{"compound": "YOCl", "space_group": "R-3m", "method": "r²SCAN+rVV10", "electrons per atom (filled shells, Y 4d)": 1.2, "band centre from the valence band top (filled shells, Y 4d) [eV]": -2.15, "electrons per atom (filled shells, O 2p)": 4.9, "band centre from the valence band top (filled shells, O 2p) [eV]": -1.64, "electrons per atom (filled shells, Cl 3p)": 5.4, "band centre from the valence band top (filled shells, Cl 3p) [eV]": -1.47}
{"compound": "PdCu6Au", "space_group": "P-6m2", "method": "r2SCAN meta-GGA", "electrons per atom (filled shells, Pd 4d)": 9.5, "band centre from the Fermi level (filled shells, Pd 4d) [eV]": -2.97, "electrons per atom (filled shells, Cu 3d)": 9.8, "band centre from the Fermi level (filled shells, Cu 3d) [eV]": -2.65, "electrons per atom (filled shells, Au 5d)": 9.7, "band centre from the Fermi level (filled shells, Au 5d) [eV]": -5.24}
{"compound": "SrLa2P", "space_group": "R3m", "method": "r²SCAN+rVV10", "electrons per atom (filled shells, La 5d)": 2.2, "band centre from the Fermi level (filled shells, La 5d) [eV]": -1.76, "electrons per atom (filled shells, La 4f)": 0.1, "band centre from the Fermi level (filled shells, La 4f) [eV]": -1.95, "electrons per atom (filled shells, P 3p)": 3.6, "band centre from the Fermi level (filled shells, P 3p) [eV]": -2.84}
{"compound": "Mg2TiIr5Si2", "space_group": "P4/mbm", "method": "r2SCAN meta-GGA", "electrons per atom (filled shells, Ti 3d)": 2.8, "band centre from the Fermi level (filled shells, Ti 3d) [eV]": -2.81, "electrons per atom (filled shells, Ir 5d)": 8.2, "band centre from the Fermi level (filled shells, Ir 5d) [eV]": -3.23, "electrons per atom (filled shells, Si 3p)": 2.9, "band centre from the Fermi level (filled shells, Si 3p) [eV]": -5.43}